DFT results

Crystal	Space group	System	Functional	Remark	Result
bixbyite In2O3	-	interstitial Cu atom, lowest-energy state along the hop path	HSE06 hybrid DFT	a rival form or path lies close; not checked against measurements	relaxation volume (charge +2, Fermi level at the valence band top) 8.1 Å³; relaxation volume (charge +2, Fermi level at the conduction band bottom) 20.0 Å³
monoclinic Ga2O3	-	Ga-site Li next to an O monovacancy, ground-state structure at each charge state q	r2SCAN meta-GGA	not checked against measurements	relaxation volume (charge +1, Fermi level at the valence band top) 2.6 Å³; relaxation volume (charge +1, Fermi level at the conduction band bottom) 9.8 Å³
fluorite CaF2	-	Ca-site Y, ground-state structure at each charge state q	r2SCAN meta-GGA	not checked against measurements	relaxation volume (charge +1, Fermi level at the valence band top) 0.2 Å³; relaxation volume (charge +1, Fermi level at the conduction band bottom) 10.9 Å³; slope of the formation energy with tensile biaxial strain in the (001) plane (charge +1, Fermi level at the valence band top) -1 meV/%; slope of the formation energy with tensile strain under uniaxial stress along [110] (charge +1, Fermi level at the valence band top) 0 meV/%
cubic Mo	Im-3m	O–vacancy complex, O coordinated by 5 Mo	r2SCAN meta-GGA	rough, from a coarse k-mesh	relaxation volume -3.5 Å³
gallium nitride GaN	-	N-site As next to Ga-site B, ground-state structure at each charge state q	DD-r2SCAN	not checked against measurements	relaxation volume (charge 0) 4.6 Å³; slope of the formation energy with tensile biaxial strain in the (001) plane (charge 0) -95 meV/%; slope of the formation energy with tensile strain under uniaxial stress along [100] (charge 0, minimum over orientations) -51 meV/%; slope of the formation energy with tensile strain under uniaxial stress along [100] (charge 0, maximum over orientations) 7 meV/%
MgO	Fm-3m	Ti on Mg's site, in its lowest form at each charge	HSE06 hybrid DFT	not checked against measurements	relaxation volume (charge 0) 3.7 Å³
monoclinic HfO2	-	interstitial H atom next to an interstitial N atom, ground-state structure at each charge state q	r2SCAN meta-GGA	not checked against measurements	relaxation volume (charge 0) 2.6 Å³; slope of the formation energy with tensile biaxial strain in the (001) plane (charge 0) -86 meV/%; slope of the formation energy with tensile strain under uniaxial stress along [100] (charge 0) 24 meV/%
diamond cubic Si	Fd-3m	In on Si's site next to a vacancy of Si, in the lowest form on its migration path	DFT (PBEsol)	the same calculation in r2SCAN missed its lab check	relaxation volume (charge 0) -13.9 Å³
β-Si3N4	P63/m	interstitial Zr, in the lowest form on its migration path	r2SCAN meta-GGA	not checked against measurements	relaxation volume (charge +2, Fermi level at the valence band top) 5.4 Å³; relaxation volume (charge +2, Fermi level at the conduction band bottom) 10.0 Å³
cubic Co	Fm-3m	H diffusing interstitially, ferromagnetic phase, highest saddle-point configuration of the 3D diffusion pathway, 3 Co in the first shell of H	RPBE	rough, from a coarse k-mesh	relaxation volume 2.7 Å³
aluminum nitride AlN	-	N-site C next to Al-site Ge, ground-state structure at each charge state q	r2SCAN meta-GGA	not checked against measurements	relaxation volume (charge -2, Fermi level at the valence band top) 12.4 Å³; relaxation volume (charge -2, Fermi level at the conduction band bottom) -1.1 Å³; slope of the formation energy with tensile biaxial strain in the (001) plane (charge -2, Fermi level at the valence band top) -352 meV/%; slope of the formation energy with tensile strain under uniaxial stress along [100] (charge -2, Fermi level at the valence band top, minimum over orientations) -143 meV/%; slope of the formation energy with tensile strain under uniaxial stress along [100] (charge -2, Fermi level at the valence band top, maximum over orientations) -117 meV/%
orthorhombic nickel silicide NiSi	Pnma	V_Ni–H complex, 1 Ni and 1 Si around the hydrogen atom	r2SCAN meta-GGA	rough, from a coarse k-mesh	relaxation volume -1.4 Å³
C54 TiSi2	-	Ti-site Li	r2SCAN meta-GGA	not checked against measurements	relaxation volume 0.9 Å³; slope of the formation energy with tensile biaxial strain in the (001) plane 20 meV/%; slope of the formation energy with tensile strain under uniaxial stress along [100] 31 meV/%
cubic BN	F-43m	N-site C next to a N monovacancy, ground-state structure at each charge state q	DD-r2SCAN	not checked against measurements	relaxation volume (charge +1, Fermi level at the valence band top) 3.6 Å³; relaxation volume (charge +1, Fermi level at the conduction band bottom) 4.2 Å³; slope of the formation energy with tensile biaxial strain in the (001) plane (charge +1, Fermi level at the valence band top, minimum over orientations) -164 meV/%; slope of the formation energy with tensile biaxial strain in the (001) plane (charge +1, Fermi level at the valence band top, maximum over orientations) -108 meV/%; slope of the formation energy with tensile strain under uniaxial stress along [110] (charge +1, Fermi level at the valence band top, minimum over orientations) -85 meV/%; slope of the formation energy with tensile strain under uniaxial stress along [110] (charge +1, Fermi level at the valence band top, maximum over orientations) -40 meV/%
hexagonal Ru	P63/mmc	interstitial P atom	r2SCAN meta-GGA	-	relaxation volume (216-site supercell) 19.0 Å³; distance from the defect atom to the nearest Ru atom 2.14 Å; Bader charge of the P defect atom 0.11 e
TiAl3	I4/mmm	interstitial F, most stable site, F next to 2 Al and 1 Ti	r2SCAN meta-GGA	rough, from a coarse k-mesh	relaxation volume 11.8 Å³